Task: estimate the DFT (PBEsol) result for a neutral gallium-site vacancy (VGa) (next to 6 Ga and 8 Rh) in Ga₃Rh₄Sc (Pmmm, orthorhombic) (32-atom host supercell).
Answer: density of states within about 0.4 eV of the Fermi energy 0.291 states/eV per atom

Task: estimate the rMS-RPBEl result for fluorite-type NiSi₂.
Answer: density of states within about 0.4 eV of the Fermi energy 0.290 states/eV per atom